Computed values

[r2SCAN] cubic InP [F4̄3m], nearest-neighbor Mg_In–P_In pair, charge +1, Cs symmetry, local vibrational mode: the 5th highest of 12 found about its light atoms (remark: further local modes may be missing; may lie within the host's longitudinal optical band): mode kinetic energy fraction on the defect Mg = 0.31, fractional contribution to the mode kinetic energy from a P neighbour 2.55 Å away from the Mg of the defect = 0.18, kinetic energy fraction of the mode localized on the larger contributor of the 2 P neighbors at 2.50 Å from the defect Mg = 0.13, lower of the kinetic energy distribution (KED) fractions for the 2 phosphorus atoms 2.50 Å from the defect's magnesium = 0.12, mode kinetic energy fraction on the defect P = 0.02, vibration angle of the defect's Mg atom from a ⟨100⟩ direction = 23 °
[r2SCAN] wurtzite GaN [P6₃mc], nearest-neighbor Mg_Ga–Fᵢ pair, charge 0, Cs symmetry, local vibrational mode: the highest of 6, mainly a stretch of N-F: mode kinetic energy fraction on the defect F = 0.55, squared amplitude of the normalised mass-weighted eigenvector on one N atom at a distance of 1.50 Å from the defect F = 0.37, mode kinetic energy fraction on the defect Mg = 0.02, squared amplitude of the normalised mass-weighted eigenvector on one N atom at a distance of 2.02 Å from the defect Mg = 0.02, tilt of the defect F atom's oscillation direction away from the c-axis = 4 °
[r2SCAN] 4H-SiC [P63mc], C on Si's site next to Si on C's site, 4H polytype, charge +1, Cs symmetry, local vibrational mode: the 3rd highest of 5, mostly of atoms other than the defect's C and Si, in a phonon gap (remark: less sure, as it changed much in a smaller cell): E_kin(atom)/E_kin(mode) for one C at 1.66 Å from the defect C = 0.39, E_kin(atom)/E_kin(mode) for one C at 1.67 Å from the defect C = 0.17, mode kinetic energy fraction on the defect C = 0.04, fraction of the mode's kinetic energy on a nearby C atom = 0.04, E_kin(atom)/E_kin(mode) for one C at 1.65 Å from the defect C = 0.03
[r2SCAN] wurtzite ZnO [P63mc], Li on Zn's site, charge -1, C3v symmetry, local vibrational mode: the highest of 2, 2-fold degenerate, in a phonon gap: fraction of the mode's kinetic energy on a nearby Zn atom (3rd largest contribution among 3 such atoms) = 0.03
[r2SCAN] cubic Y2O3 [Ia-3], Zr on Y's site next to interstitial H, charge 0, C1 symmetry, local vibrational mode: the 2nd highest of 3: mode kinetic energy fraction on the defect H = 0.97, vibration angle of the defect's H atom from a ⟨111⟩ direction = 18 °